r²SCAN run on Al1 H1 O4 Ti1 (#6) finished: calculated energy gap = 3.0 eV